crystal	case	theory	remark	result
single gas-phase pair of neutral As and Mo atoms	lowest state found, head-on (180° c.m. scattering), c.m. energies	scalar-relativistic ωB97M-V	not checked against measurements	distance of closest approach (at 1 eV) 1.817 Å; distance of closest approach (at 3 eV) 1.736 Å; distance of closest approach (at 10 eV) 1.583 Å; distance of closest approach (at 30 eV) 1.379 Å; distance of closest approach (at 100 eV) 1.109 Å; distance of closest approach (at 300 eV) 0.859 Å
gas-phase electron-impact dissociative ionization SnH<sub>3</sub>(SH) + e⁻ → SH⁺ + SnH<sub>3</sub> + 2e⁻	-	CCSD(T)//ωB97X-D3(BJ)	not checked against measurements	thermochemical threshold energy at 0 K 13.44 eV